## CsSrN9 (C2/c)
HSE results
lattice constant a: 9.341 Å
lattice parameter b: 10.25 Å
unit cell dimension c: 9.073 Å

## LiKS (No. 194), (11-20) slab, 8.3 Å film
GGA-PBEsol results
VBM depth below vacuum: 4.22 eV

## CuYSb2 (No. 129), (100) slab, 8.5 Å film
HSE results
near-Fermi-level density of states (DOS, window half-width ≈ 0.2 eV): 0.303 states/eV per atom

## VPtS2Se2 (C2/m)
r2SCAN+D3(BJ) results
lattice constant a: 12.39 Å
lattice parameter b: 3.499 Å
unit cell dimension c: 12.26 Å
mass per unit volume: 6.701 g/cc
mean NN distance: 2.392 Å
conventional unit-cell parameter β: 119.1 °